Simulation summary

Q: What does PBEsol give for the (100) face of monoclinic GaInO3 (C2/m, No. 12) (film thickness 6.3 Å)?
A: The surface energy is 0.5 J/m2.

Q: What does r2SCAN give for Ta substituting for Zr in D023 ZrAl3 (I4/mmm) (25% Ta)?
A: The lattice constant a is 3.968 Å, the lattice constant c is 17.04 Å, the mean distance from the doped site to its 12 nearest neighbours is 2.858 Å and the change in volume per atom is -2.542 %.

Task: estimate the PBE result for niobium dioxide (NbO2) (Fddd, No. 70).
Answer: density of states within about 0.4 eV of the Fermi level 0.249 states/eV per atom

Q: What does PBEsol give for a Pt-for-Ru substitution in RuMoWTa (F-43m, No. 216) (1 of 8 replaced)?
A: The density of states within about 0.4 eV of the Fermi level is 0.785 states/eV per atom.